DFT results

1. B2 CoFe, (110) surface plane, film thickness 7.9 Å: DFT-PBEsol density of states within about 0.2 eV of the Fermi energy 0.696 states/eV per atom, spin polarisation in the vicinity of the Fermi level -56.79 %, largest local magnetic moment (spin contribution) 2.828 μB